r²SCAN predicts that an O atom (bonded to 1 In and 2 Ga; 3.31 Å from the defect) at interstitial H (charge -1; as a hydroxyl; nearest metals Ga at 2.3 Å, Ga at 2.6 Å, In at 2.9 Å, Ga at 2.9 Å and Zn at 3.0 Å) in amorphous InGaZnO4 (cooled at 270 K/ps) (remark: such values missed their lab check; a learned potential made the glass; metals trap two of the electrons, and in HSE06 such forms are almost never as stable as charge +1; includes a lasting rearrangement of the glass) has a nuclear quadrupole coupling constant C_Q of ¹⁷O of 5.74 MHz and an asymmetry parameter of the nuclear quadrupole interaction of 0.26.